DFT results

hexagonal Mg3 Pt1 Si2 Y3 (P6̄2m, no. 189)
functional: r2SCAN meta-GGA
resistivity times mean free path along worst axis: 52.0 ×10⁻¹⁶ Ω m²

tetragonal Al1 Ni1 Ti2 (I4/mmm, no. 139)
functional: r2SCAN meta-GGA
resistivity times mean free path along worst axis: 29.6 ×10⁻¹⁶ Ω m²

monoclinic Al3 Hf2 N3 Ti4 (C2/c, no. 15)
functional: r2SCAN meta-GGA
resistivity times mean free path along worst axis: 28.9 ×10⁻¹⁶ Ω m²

orthorhombic Au5 Fe1 Pd6 (Cmmm, no. 65)
functional: r2SCAN meta-GGA
resistivity times mean free path along worst axis: 18.0 ×10⁻¹⁶ Ω m²
spin polarisation of current: 46 %

rhombohedral Hf1 Mg3 Ni8 (R3m, no. 160)
functional: r2SCAN meta-GGA
resistivity times mean free path along worst axis: 10.8 ×10⁻¹⁶ Ω m²

tetragonal Au1 Ba2 In4 Pd3 (P4̄m2, no. 115)
functional: r2SCAN meta-GGA
resistivity times mean free path along worst axis: 29.1 ×10⁻¹⁶ Ω m²

Hf2RuZn (P4/mmm)
functional: r2SCAN meta-GGA
resistivity times mean free path along worst axis: 28.3 ×10⁻¹⁶ Ω m²

orthorhombic Pd1 Pt1 Ta2 (Cmmm, no. 65)
functional: r2SCAN meta-GGA
resistivity times mean free path along worst axis: 8.75 ×10⁻¹⁶ Ω m²

Ti6PdBi2 (P-62m)
functional: r2SCAN meta-GGA
resistivity times mean free path along worst axis: 94.2 ×10⁻¹⁶ Ω m²

orthorhombic B4 Nb1 Ta2 Ti1 (Pmm2, no. 25)
functional: r2SCAN meta-GGA
resistivity times mean free path along worst axis: 23.8 ×10⁻¹⁶ Ω m²

orthorhombic S4 Sc1 Y3 (Cmmm, no. 65)
functional: r2SCAN meta-GGA
resistivity times mean free path along worst axis: 10.9 ×10⁻¹⁶ Ω m²

rhombohedral Au3 Sn2 Y2 (R3̄m, no. 166)
functional: r2SCAN meta-GGA
resistivity times mean free path along worst axis: 39.2 ×10⁻¹⁶ Ω m²

tetragonal Mg1 Mo1 Ni6 (P4/mmm, no. 123)
functional: r2SCAN meta-GGA
resistivity times mean free path along worst axis: 46.5 ×10⁻¹⁶ Ω m²

rhombohedral Co3 Ni1 Zr2 (R3̄m, no. 166)
functional: r2SCAN meta-GGA
resistivity times mean free path along worst axis: 12.3 ×10⁻¹⁶ Ω m²
spin polarisation of current: 15 %

tetragonal Ag1 La8 (I4/mmm, no. 139)
functional: r2SCAN meta-GGA
resistivity times mean free path along worst axis: 19.5 ×10⁻¹⁶ Ω m²

tetragonal Fe4 Ir5 Ru1 (P4/mmm, no. 123)
functional: r2SCAN meta-GGA
resistivity times mean free path along worst axis: 23.8 ×10⁻¹⁶ Ω m²

orthorhombic Au2 Mg5 Sr1 (Immm, no. 71)
functional: r2SCAN meta-GGA
resistivity times mean free path along worst axis: 15.7 ×10⁻¹⁶ Ω m²

orthorhombic Mo5 Nb1 W6 (Immm, no. 71)
functional: r2SCAN meta-GGA
resistivity times mean free path along worst axis: 11.1 ×10⁻¹⁶ Ω m²

orthorhombic Ag1 Ni2 Sc6 (Immm, no. 71)
functional: r2SCAN meta-GGA
resistivity times mean free path along worst axis: 42.3 ×10⁻¹⁶ Ω m²

Sc2Pd4Al3 (Cmce)
functional: r2SCAN meta-GGA
resistivity times mean free path along worst axis: 21.1 ×10⁻¹⁶ Ω m²

monoclinic Ga3 Pd9 Sr1 (C2/m, no. 12)
functional: r2SCAN meta-GGA
resistivity times mean free path along worst axis: 18.4 ×10⁻¹⁶ Ω m²

Ba2CuZrSe5 (Cmc21)
functional: r2SCAN+rVV10
resistivity times mean free path along worst axis: 269 ×10⁻¹⁶ Ω m²

orthorhombic Fe1 Ge1 O1 (Amm2, no. 38)
functional: r2SCAN meta-GGA
resistivity times mean free path along worst axis: 146 ×10⁻¹⁶ Ω m²

tetragonal Mo1 Ni1 P2 Sr1 (I4̄m2, no. 119)
functional: r2SCAN meta-GGA
resistivity times mean free path along worst axis: 27.0 ×10⁻¹⁶ Ω m²